According to an independent-particle absorption spectrum (r2SCAN+rVV10, shifted to HSE06's gap), RbAuBr3 (space group #12) (remark: on HSE06's gap) has a Δn at 589 nm of 0.954 and an index of refraction at 589 nm of 1.54.

At the an independent-particle absorption spectrum (r2SCAN+rVV10, shifted to HSE06's gap) level, γ-gallium selenide shows a Δn at 589 nm of 0.025, an index of refraction at 589 nm of 2.90 and a calculated absorption onset relative to the band gap of 0.25 eV. In experiments on GaSe (hexagonal, P-6m2), the size of the birefringence is 0.34 (approximate). In experiments on GaSe (phase not stated), the refractive index is 3 (at 514 nm).

At the an independent-particle absorption spectrum (r2SCAN, shifted to HSE06's gap) level, AgMoO2(AsO4) (space group #62) shows a Δn at 589 nm of 0.210, an index of refraction at 589 nm of 2.12 and a calculated absorption onset relative to the band gap of 0.21 eV.

At the an independent-particle absorption spectrum (r2SCAN+rVV10, shifted to HSE06's gap) level, antimony tetroxide (space group #52) shows a Δn at 589 nm of 0.117, an index of refraction at 589 nm of 2.21 and a calculated absorption onset relative to the band gap of 0.14 eV. In the lab, SbO2 (cervantite, Pna21) shows a refractive index of 2 (at 589 nm).